Compound & System & Functional & Remark & Stacking energy with respect to AbC AcB [meV per unit cell] \\
\hline
AbC BaC-stacked antiparallel heterobilayer of PtSe$_2$ on SnS$_2$ & sites lettered from the bottom, anions in capitals, strained to a common lattice & HSE06-D3(BJ) on r2SCAN+rVV10 geometries & not checked against measurements; sensitive to the layer spacing, which this method didn't relax & 10.07 \\